With r2SCAN ΔSCF on r2SCAN+rVV10 geometries, we obtain for a C atom (in a molecule with no bond to the surface; bonded to 2 H, N and C; one of 4 alike) of intact adsorbed Hf(NEtMe)4 on hydroxylated α-Al2O3(0001), with 15.3 bridging OH per nm² (coverage 0.73 per nm²) (remark: its lab check passed, but had no case like this) a core-level C 1s binding energy (from the vacuum level of the adsorbate-free surface, calibrated to one measured line) of 290.09 eV.
Calculations on a surface Ga atom (bonded to 3 N, and to F of the adsorbate; 0.1 Å below the adsorbate-free surface's top heavy atom) beside intact adsorbed XeF2 on bare, unpassivated (10-10) GaN (coverage 1.01 per nm²) with HSE06 ΔSCF on r2SCAN+rVV10 geometries (remark: its lab check passed, but had no case like this; its calibration, in a metal, may not carry over; at best metastable, as a reacted form is lower) yield a core-level Ga 2p3/2 binding energy (from the vacuum level of the adsorbate-free surface, calibrated to one measured line) of 1121.94 eV.
Calculations on amorphous gallium zinc oxide (Ga:Zn = 5:1 in atomic ratio) with interstitial oxygen (at a site where it rests at charge 0 as a peroxide ion, with O bonded to Ga at 2.00 Å, Zn at 2.32 Å, and O bonded to Ga at 1.89 Å, Ga at 1.93 Å) with r2SCAN (remark: a learned potential made the glass; not checked against measurements, and a related check on crystals missed; a single hole may be bound too weakly; one site in one model) yield an effective correlation energy U of -0.23 eV.
With ωB97M-V/C-PCM//B3LYP-D4, we obtain for Ge–Ge bond scission in GeH2(OH)-GeH3 (Ge cluster model) by aqueous HF2⁻ in the presence of NH4⁺ (3 further explicit waters, etchant at 1 mol/L, its parts already together, direct path with no adduct) (remark: this method missed its lab check; ωB97M-V's barriers for Ge and SiGe are far above those from measured etch rates) a Gibbs energy barrier at 25 °C (largest rise from the reactants or any minimum reached first) of 134.4 kJ/mol and a log10 of the Eyring rate per bond in s⁻¹ (25 °C, 1 mol/L of preassociated etchant) of -10.7.
With HSE06, we obtain for a niobium substitutional on bismuth in BiSbTe3 in P2/m (an ordered alloy, with the pure elements as reservoirs) (remark: an unsure finite-size correction; a hybrid suits this metal reservoir poorly; not checked against measurements) a formation energy with Fermi level in mid gap of -0.08 eV, a most stable charge with Fermi level in mid gap of 0.00 e, a formation energy with Fermi level at valence band top (charge +2) of -0.49 eV, a formation energy with Fermi level at valence band top (charge +1) of -0.36 eV, a formation energy with Fermi level at valence band top (charge 0) of -0.08 eV and a formation energy with Fermi level at valence band top (charge -1) of 0.44 eV.
Calculations on a gain peak (mostly the symmetric C-H stretch of CH3 bonded to N) in the infrared difference spectrum (after less before, reacting groups only, field normal to the surface, 20 cm-1 line width) of the step NMe2* → MeN=CH2* + H* (earlier: NMe2 is adsorbed alone) on bare Mo(110) (1.1 nm² cell) with r2SCAN+rVV10 (remark: not checked against measurements; the product may have lower forms) yield an infrared intensity gained (per cell, as that of one line of the same height) of 1.8 km/mol.
With HSE06 + one-dimensional multiphonon theory, we obtain for fluorine at an interstitial site neighboring a substitutional germanium dopant in diamond cubic Si in Fd-3m (net spin 1 μB at charge 0 and 0 μB at charge -1, in a metastable form at charge 0) (remark: one charge is never the lowest (negative U); the pair isn't bound at some charges; other routes probably dominate; such values missed their lab check badly, and real capture can be far faster) a direct multiphonon capture cross-section at 300 K (electron capture at charge 0) of 2.1e-24 cm², a direct multiphonon capture cross-section at 450 K (electron capture at charge 0) of 4.7e-23 cm², a direct multiphonon capture coefficient at 300 K (electron capture at charge 0) of 4.3e-17 cm³/s and an activation energy of the capture cross-section near 300 K (electron capture at charge 0) of 0.19 eV.
With r2SCAN, we obtain for the (101) surface of SnO2 in P42/mnm (rutile-type structure, 15.9 Å slab, relaxed in the 1×1 cell, cut between atomic planes 1.03 Å apart, with O outermost on both sides, for the Sn atom 0.87 Å below the outermost atom) an outward displacement from the bulk site of -0.04 Å, a lateral displacement from the bulk site of 0.19 Å, a Bader charge of 2.47 e and a shortest Sn-O distance of 1.973 Å.
With ωB97M-V//r2SCAN+rVV10, we obtain for the etch step *Y + *OH + HF(g) + NH3(g) → *Y-F + H2O(g) + NH3(g) (HF turning OH into H2O, with NH3 as the proton's relay) on hydroxylated bixbyite Y2O3(111), with 3.1 bridging OH per nm² (1.94 nm² cell) (remark: not checked against measurements) a reaction energy (from the separated reactants to the separated products) of -0.59 eV.
With transition-state theory with Eckart tunneling on PBE0-D3(BJ)//ωB97X-D3(BJ), we obtain for Ru(CH2CHCH2)2(cod) + Si2H6 → Ru(CH2CHCH2)(SiH3)(cod) + SiH3CH2CHCH2 in the gas phase (cod = 1,5-cyclooctadiene) (cod: 1,5-cyclooctadiene) (remark: not checked against measurements; part of the path wasn't followed, so the barrier may be higher; a far lower saddle may exist; another path may be far faster) a log10 of the rate constant in cm³ molecule⁻¹ s⁻¹ (100 °C, high-pressure limit) of -30.3, a log10 of the rate constant in cm³ molecule⁻¹ s⁻¹ (200 °C, high-pressure limit) of -26.9, a log10 of the rate constant in cm³ molecule⁻¹ s⁻¹ (300 °C, high-pressure limit) of -24.6 and a log10 of the rate constant in cm³ molecule⁻¹ s⁻¹ (400 °C, high-pressure limit) of -23.0.
Calculations on Ta2NiSe7 in C2/m (r2SCAN structure, axes b < a < c) with LAK + Boltzmann transport with a constant mean free path (remark: the same calculation in r2SCAN missed its lab check; without dispersion, so weakly bound layers or chains may lie too far apart; its Fermi surface is small, so slight doping could change this greatly; so anisotropic that a polycrystal's value can lie far from the mean) yield an ordinary weak-field Hall coefficient at 295 K (negative if electron-like) (averaged over directions) of 44.6 ×10⁻¹⁰ m³/C.
With PBEsol on r2SCAN+rVV10 geometries, we obtain for an unsupported 8-cation-layer (011) slab cleaved from ferroelectric o-ZrO2 (Pca21) (polar axis c, at -3% biaxial strain, with 1 × (OH⁻ added on the positive face and H⁺ added on the negative face) per 36 Å² cell) (remark: not checked against measurements; the bare film is only metastable; it may have no barrier to the lower form; only metastable) an energy change from the bare film (per pair of charges put on the faces, taking up H2O, negative if favorable) of -4.089 eV.
Calculations on Bi on Al's site in Al3Sc in Pm-3m with optB86b-vdW on r2SCAN geometries (remark: not checked against measurements) yield a solution energy (against bulk Bi and bulk Al) of 1.65 eV.
With HSE06 (partly with r2SCAN force constants) + T-matrix, we obtain for a strontium substitutional on silicon in β-Si3N4 (charge -2, Sr relaxed off the site, like an interstitial beside a vacancy) (remark: not checked against measurements; the defect's scattering is probably a little low; a charged defect's resonance can depend on the cell's size; this method makes the pure crystal's conductivity far too high) a lowest resonant phonon-scattering frequency (sharp or broad, from the scattering phase shifts) of 2.7 THz.
Calculations on HfAu3 in Pmmn (with the a axis shorter than b) with r2SCAN (remark: not checked against measurements) yield a ballistic conductance per area (across the (001) plane) of 0.368 ×10¹⁵ S/m², a ballistic conductance per area (across the (100) plane) of 0.491 ×10¹⁵ S/m², a ballistic conductance per area (across the (010) plane) of 0.698 ×10¹⁵ S/m², a ballistic conductance per area (across the (110) plane) of 0.555 ×10¹⁵ S/m², a ballistic conductance per area (across the (101) plane) of 0.462 ×10¹⁵ S/m² and a ballistic conductance per area (across the (011) plane) of 0.548 ×10¹⁵ S/m².
Calculations on a Zn atom (bonded to 4 O; 3.28 Å from the defect) at an O vacancy holding one H (charge +1; as H on metal; the missing O was bonded to 1 Ga and 3 Zn; nearest metals Zn at 1.8 Å, Zn at 1.8 Å, Zn at 2.2 Å, Ga at 2.7 Å and Zn at 3.3 Å) in amorphous 1:1:2 indium-gallium-zinc oxide with r2SCAN (remark: such values missed their lab check; a learned potential made the glass) yield a quadrupole coupling C_Q of ⁶⁷Zn of -22.2 MHz and a field-gradient asymmetry η of 0.54.